Simulation summary

Co3CuAu4In4 (No. 10)
functional: r²SCAN
average distance d_avg from Cu to the 10 nearest atoms: 2.702 Å
average distance d_avg from Co to the 10 nearest atoms: 2.682 Å

BaMgF4, (010) surface slab, ~7 Å thick, outermost F replaced by Cl
functional: GGA-PBEsol
IP: 6.08 eV

Mg4SnSeS2Te2 (No. 6)
functional: r²SCAN
average distance d_avg from S to the 6 nearest atoms: 2.739 Å
average distance d_avg from Se to the 6 nearest atoms: 2.828 Å

Rb3NiO2 (No. 136), Co(Ni), substituted fraction x = 1/4
functional: HISS
calculated largest energy gap near the Fermi level: 2.995 eV
calculated HOMO-LUMO energy gap ΔEHL: 2.995 eV
total magnetization of the cell: 5 μB
largest atomic spin magnetic moment: 1.867 μB

Hf4SbAs2P (P-6m2)
functional: r²SCAN
electronic density of states near the Fermi level (within about 0.2 eV): 0.244 states/eV per atom

ThIrAl (No. 157), Ru(Ir) (next to 3 Al and 6 Th), substituted fraction x = 1/9
functional: LDA
electronic density of states near the Fermi level (within about 0.4 eV): 0.647 states/eV per atom

Mo5Ir4Ni(101) surface (No. 123), 10.8 Å thin film
functional: HISS
remark: doubtful
WF: 4.40 eV

Ti2W (P-3m1), neutral Ti vacancy, 27-atom cell
functional: r²SCAN
maximum displacement of a host atom from its unrelaxed position: 0.218 Å

In6AsSb5 (No. 99), Pb(In) (next to 2 In and 8 Sb), substituted fraction x = 1/12
functional: r²SCAN
lattice parameter c: 10.57 Å
change in cell volume per atom: 0.394 %

Co7Ga (No. 225), Sn(Ga), substituted fraction x = 1/4
functional: r²SCAN
electronic density of states near the Fermi level (within about 0.4 eV): 0.757 states/eV per atom
degree of spin polarisation around EF: -61.39 %
total magnetization of the cell: 47.45 μB
largest atomic spin magnetic moment: 1.916 μB

MgPbSnSe3(11-20) surface (No. 156), 8.3 Å thin film
functional: r²SCAN
surface energy: 0.24 J/m2

LaCoPoO6 (No. 149), He(i)^{0}, 27-atom simulation cell
functional: r²SCAN
maximum displacement of a host atom from its unrelaxed position: 0.067 Å

La3PtCu (No. 12)
functional: r²SCAN
electronic density of states near the Fermi level (within about 0.2 eV): 0.918 states/eV per atom

RbHS (No. 160), V(Rb)^{0}, relative to the pure elements, supercell of 36 atoms
functional: SevenNet-0 (machine-learned potential)
E_f: 2.21 eV

ScIn2Al2N5 (No. 8)
functional: HSE
average distance d_avg from Al to the 4 nearest atoms: 1.923 Å

Li2CdSiS4(100) surface (No. 82), 8.4 Å thin film
functional: HSE
calculated Eg (direct): 3.706 eV
experiment: bulk Li2CdSiS4 (orthorhombic, Pmn21): band gap = 3.76 eV